Simulation summary

formula  system  method  remark  result
TaSi2(0001) [P6422] grown on Ge2As2Te5(0001) [P-3m1]  -  r²SCAN+rVV10  -  shortest nearest-neighbour distance across the interface 2.84 Å; interfacial dipole energy -0.09 eV
BaTiO3(100) [P4mm] grown on ZrSe2(0001) [P-3m1]  -  r²SCAN+rVV10  -  shortest nearest-neighbour distance across the interface 3.34 Å
VGe2 on InGaP2(110)  -  r2SCAN meta-GGA  -  interface energy E_int 0.92 J/m²
Pb(001) coating on diamond-type C(111)  -  r²SCAN+rVV10  -  equilibrium interfacial distance d0 2.95 Å
interstitial H at the C49-TiSi2(010)/Si0.5Ge0.5(001) interface  1.62×10¹⁴ per cm²  HSE06 hybrid DFT  an idealized interface; the same calculation in r2SCAN failed its lab check  segregation energy from bulk Si0.5Ge0.5 -1.85 eV; segregation energy referenced to the C49-TiSi2 interior (negative favours the interface) -1.04 eV; difference in impurity formation energy, bulk C49-TiSi2 minus bulk Si0.5Ge0.5 -0.81 eV; dopant-induced shift of the electron Schottky barrier 0.04 eV
In(101) coating on MgTiO3(10−14)  -  r²SCAN+rVV10  -  equilibrium interfacial distance d0 2.12 Å
In in place of Ge or Si at the interface of Ge on Si(001)  0.84×10¹⁴ per cm²  r2SCAN meta-GGA  -  interfacial segregation energy (Si bulk reference) -0.44 eV; interfacial segregation energy (Ge bulk reference) 0.10 eV
β-Ga2O3(100)/VRh3 interface  -  r²SCAN with HSE06 band edges  this method failed its lab check  ΦBn 0.19 eV; ΦBp 3.99 eV
Ge(111)/Bi interface  -  r²SCAN with HSE06 band edges  -  ΦBn 0.63 eV; ΦBp 0.03 eV
AlGaN2(10-10)/Zr2Ag interface  -  r2SCAN meta-GGA  -  interface energy E_int -1.34 J/m²
CaAg(001) [Cmcm] grown on Ir2P(110) [Fm-3m]  -  r²SCAN+rVV10  -  work of separation W_sep 2.93 J/m²; shortest nearest-neighbour distance across the interface 2.83 Å; contact potential difference -1.90 eV
Fm-3m VH2(111) on Pmmn Cu3Ge(100)  -  r²SCAN+rVV10  -  work of separation W_sep 1.92 J/m²; shortest nearest-neighbour distance across the interface 1.76 Å; contact potential difference -0.43 eV